Within DFT-r2SCAN, Y<sub>2</sub>PSb [#123] is found to have a volume of 26.5 Å³/atom.
Sc<sub>2</sub>Hf<sub>2</sub>O<sub>7</sub> [#12] was studied in MACE-MPA-0 (machine-learned potential), where its volume equals 14.9 Å³/atom.